{"compound": "rhombohedral ordered Y2AgIn0.5Ga0.5(11-20) surface", "space_group": "R-3m", "system": "film thickness 7.7 Å", "method": "LDA", "DOS near EF (about ±0.2 eV) [states/eV per atom]": 0.845}
{"compound": "orthorhombic IrPTe(010) surface", "space_group": "Pca21", "system": "film thickness 12.1 Å", "method": "GW (G0W0 from r2SCAN)", "theoretical electronic band gap [eV]": 1.31}
{"compound": "WSi2C3", "space_group": "Imm2", "method": "r2SCAN", "V/N [A^3/atom]": 11.2}
{"compound": "hexagonal Ta2CN(11-20) surface", "space_group": "P-6m2", "system": "film thickness 4.5 Å", "method": "PBEsol", "remark": "doubtful", "DOS near EF (about ±0.2 eV) [states/eV per atom]": 0.687}
{"compound": "TaCoAl2", "space_group": "P4/mmm", "system": "neutral Al-on-Co antisite, 32-atom cell, from the pure elements", "method": "PBEsol", "formation energy [eV]": 1.92}
{"compound": "trigonal Y3RhPd2Sn3", "space_group": "P31m", "system": "Cd_{Sn} defect, substitution level 1/9", "method": "r2SCAN", "DOS near EF (about ±0.4 eV) [states/eV per atom]": 0.439}
{"compound": "CaLa2ZrO6", "space_group": "P21/c", "system": "(010) surface, 12.0 Å film", "method": "HSE06", "surface energy per unit area [J/m^2]": 1.01}
{"compound": "rhombohedral Y6UO12", "space_group": "R-3", "system": "Vac_{Y}^0 defect, 38-atom supercell, elemental reference states", "method": "PBEsol", "formation energy [eV]": 13.78}